{"formula": "Al(CH3)3 adsorbed on Al-terminated RuAl(100) precovered with 2.5 acac per nm²", "case": "1.61 nm² cell, acac: acetylacetonate", "xc": "RPBE//rev-vdW-DF2", "remark": "the same calculation in rev-vdW-DF2 missed its lab check on clean surfaces", "adsorption energy E_ads (negative = bound) [eV]": 0.17}